Simulation summary

Crystal, Method, Remark, "Mixing enthalpy (reference states: Au and Ag, both in space group Fm-3m) [meV atom⁻¹]"
L12 Ag₃Au, r²SCAN, doubtful: it includes the strain energy of another functional's geometry, -61.41